With DD-PBE0 on HSE06 geometries, we obtain for Ni on Si's site in Si2N2O [Cmc21] (charge +1, spin 5/2, about C1 symmetry, nucleus: Ni with 1 O at 1.75 Å and 3 N at 1.85 to 1.89 Å, part of the defect and with the most spin) (remark: transition-metal guests' couplings missed their lab check; the orbital term is left out, and may be large) a dipolar hyperfine parameter T for ⁶¹Ni (A∥ = A_iso + 2T) of -4.11 MHz.
With HSE06 hybrid DFT, we obtain for titanium-site nickel (Ni_Ti) in anatase O2Ti [I41/amd, No. 141] (charge -1, spin 1/2, about D2d symmetry, nucleus: Ni with 6 O at 1.85 to 1.99 Å, part of the defect and with the most spin) (remark: transition-metal guests' couplings missed their lab check; the orbital term is left out, and may be large) a dipolar hyperfine parameter T for ⁶¹Ni (A∥ = A_iso + 2T) of 76.8 MHz.
With DD-PBE0 on HSE06 geometries, we obtain for zirconium-site nickel (Ni_Zr) in m-O2Zr (charge -2, spin 1, about C1 symmetry, nucleus: Ni with 5 O at 1.98 to 2.27 Å, part of the defect and with the most spin) (remark: transition-metal guests' couplings missed their lab check; the orbital term is left out, and may be large) a dipolar hyperfine parameter T for ⁶¹Ni (A∥ = A_iso + 2T) of 4.28 MHz.